Calculated properties

An ordered monolayer of the sulfonic acid C12H26O3S (R-SO3H → RSO3* + ½ H2, R = dodecyl) on Cu(100) (clean surface) (surface density 3.94 molecules per nm², 1 in each cell) was studied in r2SCAN+rVV10 on rev-vdW-DF2 geometries (remark: this kind of calculation missed its lab check; such changes were mostly too negative), where its work-function modification Δϕ due to the coating equals -2.02 eV.
An ordered monolayer of the alkyne C8H6 (R-C≡CH → RCC* + ½ H2, R = phenyl) on Mo(110) (clean surface) (surface density 4.77 molecules per nm², 2 in each cell) was studied in BEEF-vdW on rev-vdW-DF2 geometries (remark: this kind of calculation missed its lab check; such changes were mostly too negative), where its work-function modification Δϕ due to the coating equals -0.61 eV.
An ordered monolayer of the silanetriol C11H26O3Si (O-H* + R-Si(OH)3 → O-Si(OH)2R* + H2O, R = undecyl) on OH-covered (0001) face of α-Al₂O₃ bearing 15.3 bridging OH groups per square nanometre (surface density 5.11 molecules per nm², 1 in each cell) was studied in r2SCAN+rVV10 on rev-vdW-DF2 geometries (remark: this kind of calculation missed its lab check; such changes were mostly too negative; the silanes aren't cross-linked), where its change in work function after coating, taken as the vacuum-level step with band bending neglected equals 1.02 eV.
An ordered monolayer of the sulfonic acid C8H18O3S (R-SO3H → RSO3* + ½ H2, R = octyl) on W(110) (clean surface) (surface density 4.72 molecules per nm², 1 in each cell) was studied in r2SCAN+rVV10 on rev-vdW-DF2 geometries (remark: this kind of calculation missed its lab check; such changes were mostly too negative), where its work-function modification Δϕ due to the coating equals -3.60 eV.
An ordered monolayer of the carboxylic acid C7H6O2 (R-COOH → RCOO* + ½ H2, R = phenyl) on bare Ru(0001) (3.97 molecules per nm², 2 per cell) was studied in BEEF-vdW on rev-vdW-DF2 geometries (remark: this kind of calculation missed its lab check; such changes were mostly too negative), where its work-function modification Δϕ due to the coating equals -1.49 eV.
An ordered monolayer of the thiol C12H10S (R-SH → RS* + H*, R = biphenyl-4-yl, H* on a surface anion) on bare monoclinic HfO2(001) (2.53 molecules per nm², 2 per cell) was studied in r2SCAN+rVV10 on rev-vdW-DF2 geometries (remark: this kind of calculation missed its lab check; such changes were mostly too negative; includes a rearrangement of the surface), where its change in work function after coating, taken as the vacuum-level step with band bending neglected equals -0.54 eV.
An ordered monolayer of the amine C4H11N (R-NH2 → RNH2*, R = butyl) on bare anatase TiO2(101) (3.45 molecules per nm², 2 per cell) was studied in r2SCAN+rVV10 on rev-vdW-DF2 geometries (remark: this kind of calculation missed its lab check; such changes were mostly too negative), where its change in work function after coating, taken as the vacuum-level step with band bending neglected equals -2.20 eV.